Calculated properties

1. gaseous Hf(NMe2)(OEt), name: (dimethylamido)(ethoxo)hafnium: G0W0@ωB97X-D3(BJ)//ωB97X-D3(BJ) (remark: not checked against measurements) binding energy of occupied level 1, counted from the highest, with levels of like energy grouped 6.1 eV, binding energy of occupied level 2, counted from the highest, with levels of like energy grouped 8.7 eV, binding energy of occupied level 3, counted from the highest, with levels of like energy grouped 10.8 eV, binding energy of occupied level 4, counted from the highest, with levels of like energy grouped 11.6 eV, binding energy of occupied level 5, counted from the highest, with levels of like energy grouped 13.3 eV, binding energy of occupied level 6, counted from the highest, with levels of like energy grouped 13.7 eV
2. gaseous Y(NH2)(OiPr)2, name: amidodiisopropoxoyttrium: G0W0@ωB97X-D3(BJ)//ωB97X-D3(BJ) (remark: not checked against measurements) binding energy of occupied level 1, counted from the highest, with levels of like energy grouped 8.8 eV, binding energy of occupied level 2, counted from the highest, with levels of like energy grouped 9.7 eV, binding energy of occupied level 3, counted from the highest, with levels of like energy grouped 9.9 eV, binding energy of occupied level 4, counted from the highest, with levels of like energy grouped 11.7 eV, binding energy of occupied level 5, counted from the highest, with levels of like energy grouped 12.6 eV, binding energy of occupied level 6, counted from the highest, with levels of like energy grouped 13.1 eV
3. gaseous Ni(CO)2(SMe2), name: dicarbonyl(dimethyl sulfide)nickel: G0W0@ωB97X-D3(BJ)//ωB97X-D3(BJ) (remark: not checked against measurements) binding energy of occupied level 1, counted from the highest, with levels of like energy grouped 7.3 eV, binding energy of occupied level 2, counted from the highest, with levels of like energy grouped 7.4 eV, binding energy of occupied level 3, counted from the highest, with levels of like energy grouped 7.5 eV, binding energy of occupied level 4, counted from the highest, with levels of like energy grouped 7.5 eV, binding energy of occupied level 5, counted from the highest, with levels of like energy grouped 7.9 eV, binding energy of occupied level 6, counted from the highest, with levels of like energy grouped 10.1 eV
4. gaseous Pd(allyl)H, name: (allyl)hydridopalladium: G0W0@ωB97X-D3(BJ)//ωB97X-D3(BJ) (remark: not checked against measurements) binding energy of occupied level 1, counted from the highest, with levels of like energy grouped 8.3 eV, binding energy of occupied level 2, counted from the highest, with levels of like energy grouped 9.2 eV, binding energy of occupied level 3, counted from the highest, with levels of like energy grouped 9.6 eV, binding energy of occupied level 4, counted from the highest, with levels of like energy grouped 10.3 eV, binding energy of occupied level 5, counted from the highest, with levels of like energy grouped 11.5 eV, binding energy of occupied level 6, counted from the highest, with levels of like energy grouped 12.3 eV
5. gaseous AlCl, name: aluminium monochloride: G0W0@ωB97X-D3(BJ)//ωB97X-D3(BJ) binding energy of occupied level 1, counted from the highest, with levels of like energy grouped 9.4 eV
6. gaseous HN3, name: hydrazoic acid: G0W0@ωB97X-D3(BJ)//ωB97X-D3(BJ) binding energy of occupied level 1, counted from the highest, with levels of like energy grouped 10.8 eV, binding energy of occupied level 2, counted from the highest, with levels of like energy grouped 12.3 eV, binding energy of occupied level 3, counted from the highest, with levels of like energy grouped 16.1 eV, binding energy of occupied level 4, counted from the highest, with levels of like energy grouped 17.7 eV, binding energy of occupied level 5, counted from the highest, with levels of like energy grouped 17.7 eV
7. gaseous Sc(vinyl)Cl2, name: dichloro(vinyl)scandium: G0W0@ωB97X-D3(BJ)//ωB97X-D3(BJ) (remark: not checked against measurements) binding energy of occupied level 1, counted from the highest, with levels of like energy grouped 10.5 eV, binding energy of occupied level 2, counted from the highest, with levels of like energy grouped 11.1 eV, binding energy of occupied level 3, counted from the highest, with levels of like energy grouped 11.7 eV, binding energy of occupied level 4, counted from the highest, with levels of like energy grouped 11.8 eV, binding energy of occupied level 5, counted from the highest, with levels of like energy grouped 12.2 eV, binding energy of occupied level 6, counted from the highest, with levels of like energy grouped 12.7 eV
8. gaseous BOF2, name: difluorooxoboron: G0W0@ωB97X-D3(BJ)//ωB97X-D3(BJ) (remark: not checked against measurements) binding energy of occupied level 1, counted from the highest, with levels of like energy grouped 14.1 eV, binding energy of occupied level 2, counted from the highest, with levels of like energy grouped 14.9 eV, binding energy of occupied level 3, counted from the highest, with levels of like energy grouped 15.8 eV, binding energy of occupied level 4, counted from the highest, with levels of like energy grouped 15.8 eV, binding energy of occupied level 5, counted from the highest, with levels of like energy grouped 16.4 eV, binding energy of occupied level 6, counted from the highest, with levels of like energy grouped 16.6 eV
9. gaseous BCl2(NMe3), name: dichloro(trimethylamine)boron: G0W0@ωB97X-D3(BJ)//ωB97X-D3(BJ) (remark: not checked against measurements) binding energy of occupied level 1, counted from the highest, with levels of like energy grouped 6.5 eV, binding energy of occupied level 2, counted from the highest, with levels of like energy grouped 10.5 eV, binding energy of occupied level 3, counted from the highest, with levels of like energy grouped 10.9 eV, binding energy of occupied level 4, counted from the highest, with levels of like energy grouped 11.2 eV, binding energy of occupied level 5, counted from the highest, with levels of like energy grouped 11.6 eV, binding energy of occupied level 6, counted from the highest, with levels of like energy grouped 12.1 eV
10. gaseous H2, name: hydrogen: G0W0@ωB97X-D3(BJ)//ωB97X-D3(BJ) binding energy of occupied level 1, counted from the highest, with levels of like energy grouped 16.2 eV
11. gaseous AlH3(OH2), name: aquatrihydridoaluminium: G0W0@ωB97X-D3(BJ)//ωB97X-D3(BJ) binding energy of occupied level 1, counted from the highest, with levels of like energy grouped 10.6 eV
12. gaseous AsHPh, name: hydrido(phenyl)arsenic: G0W0@ωB97X-D3(BJ)//ωB97X-D3(BJ) (remark: not checked against measurements) binding energy of occupied level 1, counted from the highest, with levels of like energy grouped 7.8 eV, binding energy of occupied level 2, counted from the highest, with levels of like energy grouped 9.5 eV, binding energy of occupied level 3, counted from the highest, with levels of like energy grouped 10.0 eV, binding energy of occupied level 4, counted from the highest, with levels of like energy grouped 10.1 eV, binding energy of occupied level 5, counted from the highest, with levels of like energy grouped 10.3 eV, binding energy of occupied level 6, counted from the highest, with levels of like energy grouped 11.8 eV
13. gaseous B(GeH3)Cl2, name: dichloro(germyl)borane: G0W0@ωB97X-D3(BJ)//ωB97X-D3(BJ) binding energy of occupied level 1, counted from the highest, with levels of like energy grouped 10.7 eV, binding energy of occupied level 2, counted from the highest, with levels of like energy grouped 11.9 eV, binding energy of occupied level 3, counted from the highest, with levels of like energy grouped 12.3 eV, binding energy of occupied level 4, counted from the highest, with levels of like energy grouped 12.5 eV, binding energy of occupied level 5, counted from the highest, with levels of like energy grouped 13.8 eV, binding energy of occupied level 6, counted from the highest, with levels of like energy grouped 15.0 eV
14. gaseous Zr(OEt), name: ethoxozirconium: G0W0@ωB97X-D3(BJ)//ωB97X-D3(BJ) (remark: not checked against measurements) binding energy of occupied level 1, counted from the highest, with levels of like energy grouped 5.8 eV, binding energy of occupied level 2, counted from the highest, with levels of like energy grouped 6.3 eV, binding energy of occupied level 3, counted from the highest, with levels of like energy grouped 6.8 eV, binding energy of occupied level 4, counted from the highest, with levels of like energy grouped 11.3 eV, binding energy of occupied level 5, counted from the highest, with levels of like energy grouped 13.8 eV, binding energy of occupied level 6, counted from the highest, with levels of like energy grouped 14.7 eV
15. gaseous TiCl2(NEtMe), name: dichloro(ethylmethylamido)titanium: G0W0@ωB97X-D3(BJ)//ωB97X-D3(BJ) (remark: not checked against measurements) binding energy of occupied level 1, counted from the highest, with levels of like energy grouped 8.2 eV, binding energy of occupied level 2, counted from the highest, with levels of like energy grouped 9.5 eV, binding energy of occupied level 3, counted from the highest, with levels of like energy grouped 11.4 eV, binding energy of occupied level 4, counted from the highest, with levels of like energy grouped 11.5 eV, binding energy of occupied level 5, counted from the highest, with levels of like energy grouped 11.7 eV, binding energy of occupied level 6, counted from the highest, with levels of like energy grouped 12.3 eV
16. gaseous CuCp(NH3), name: ammine(cyclopentadienyl)copper: G0W0@ωB97X-D3(BJ)//ωB97X-D3(BJ) (remark: not checked against measurements) binding energy of occupied level 1, counted from the highest, with levels of like energy grouped 6.8 eV, binding energy of occupied level 2, counted from the highest, with levels of like energy grouped 8.2 eV, binding energy of occupied level 3, counted from the highest, with levels of like energy grouped 8.8 eV, binding energy of occupied level 4, counted from the highest, with levels of like energy grouped 9.3 eV, binding energy of occupied level 5, counted from the highest, with levels of like energy grouped 12.0 eV, binding energy of occupied level 6, counted from the highest, with levels of like energy grouped 12.3 eV